Task: estimate the r2SCAN+rVV10 result for tetragonal LiIn<sub>2</sub>AsSe<sub>2</sub> (I-4m2, No. 119).
Answer: mass per unit volume 4.89 g/cc, ΔE vs. competing phases 8 meV/atom and cohesive energy E<sub>c</sub> 3.36 eV atom⁻¹

Q: What does r²SCAN give for tetragonal trihafnium tetranitride (I4/mmm, No. 139)?
A: The mass per unit volume is 11.11 g/cc, the ΔE vs. competing phases is 215 meV/atom, the cohesive energy E<sub>c</sub> is 7.12 eV atom⁻¹ and the N(E<sub>F</sub>) is 0.17 per eV per atom.
Experimentally, Hf3N4 (cubic (c-Hf3N4), I-43d) has a density of 13.06 g/cm³.